Simulation summary

DFT-r2SCAN gives tetragonal Ru4Ni5 (I4/m) (lattice fixed to that of Fe4Ni5) a mean density of states in a window of roughly ±0.2 eV centred on EF of 1.579 states/eV per atom.